Simulation summary

crystal	case	theory	remark	result
P21/c-ZrO2	pinned to the (101) surface mesh of the polar phase at -1% biaxial strain, own lowest-energy film orientation	r2SCAN+rVV10	the monoclinic phase is strongly distorted	effective coordination number of zirconium 6.0; average bond length of Zr 2.120 angstrom; effective coordination number of oxygen 3.1; average bond length of O 2.124 angstrom
perovskite SrTiO3 with 1 Zr for Ti in 4 formula units	stress-free, space group P1	r2SCAN+rVV10	not checked against measurements; its symmetry isn't settled	Zr effective coordination number 6; max. Zr displacement from ideal site 0.03 angstrom; average Ti bond length 1.949 angstrom; minimum bond length around Ti 1.852 angstrom; Ti effective coordination number 5.7; max. Ti displacement from ideal site 0.13 angstrom
perovskite SrTiO3 with 7 Zr for Ti in 8 formula units	one quasi-random cell, stress-free, space group P-1	r2SCAN+rVV10	not checked against measurements	Zr effective coordination number 6; max. Zr displacement from ideal site 0.00 angstrom; average Ti bond length 1.992 angstrom; minimum bond length around Ti 1.989 angstrom; Ti effective coordination number 6; max. Ti displacement from ideal site 0.00 angstrom
polar orthorhombic (Pca21) HfO2 with Zr on 75% of the cation sites, with the dopants filling adjacent cation planes in turn, normal to the polar phase's c axis	stress-free, Zr24Hf8O64 cell	r2SCAN+rVV10	-	effective coordination number of zirconium 6.8; average bond length of Zr 2.146 angstrom; effective coordination number of hafnium 6.8; average bond length of Hf 2.134 angstrom; effective coordination number of oxygen 3.4; average bond length of O 2.142 angstrom
tetragonal (P42/nmc) ZrO2 with N on 3.12% of the anion sites and compensating vacancies on 1.56% of the O sites	clamped to the polar phase's (111) plane at -2% biaxial strain, in its own lowest orientation, Zr32O61N2 cell	r2SCAN+rVV10	-	effective coordination number of zirconium 6.7; average bond length of Zr 2.152 angstrom; effective coordination number of oxygen 3.4; average bond length of O 2.151 angstrom; effective coordination number of nitrogen 3.7; average bond length of N 2.147 angstrom
HfO2 in the monoclinic P21/c phase with Zr on 50% of cation sites, the dopants occupying adjacent cation planes in turn, planes perpendicular to the polar-phase b axis	Hf16Zr16O64 supercell, zero stress	r2SCAN+rVV10	-	effective coordination number of zirconium 6.7; average bond length of Zr 2.140 angstrom; effective coordination number of hafnium 6.7; average bond length of Hf 2.128 angstrom; effective coordination number of oxygen 3.4; average bond length of O 2.135 angstrom
P42/nmc ZrO2 containing 1.56% uncompensated V_O per O site	lattice-matched to the (111) plane of the polar phase at +2% biaxial strain, in its own lowest-energy orientation, Zr32O63 supercell	r2SCAN+rVV10	-	effective coordination number of zirconium 6.2; average bond length of Zr 2.148 angstrom; effective coordination number of oxygen 3.2; average bond length of O 2.148 angstrom
BaZrO3 in its perovskite form	(001) film at +1% biaxial strain, space group Fmmm	r2SCAN+rVV10	not checked against measurements; its symmetry isn't settled	Zr effective coordination number 6; max. Zr displacement from ideal site 0.00 angstrom; max. O displacement from ideal site 0.10 angstrom
HfO2 in the monoclinic P21/c phase with Zr on 25% of cation sites, the dopants occupying adjacent cation planes in turn, planes perpendicular to the polar-phase b axis	Hf24Zr8O64 supercell, zero stress	r2SCAN+rVV10	-	effective coordination number of zirconium 6.7; average bond length of Zr 2.139 angstrom; effective coordination number of hafnium 6.7; average bond length of Hf 2.127 angstrom; effective coordination number of oxygen 3.4; average bond length of O 2.131 angstrom
Zr-doped rutile TiO2 (1 Zr replacing Ti in 8 formula units)	(110) film at -2% biaxial strain, space group Imm2	r2SCAN+rVV10	not checked against measurements; for one orientation of the dopants	Zr effective coordination number 5.9; max. Zr displacement from ideal site 0.15 angstrom; max. O displacement from ideal site 0.18 angstrom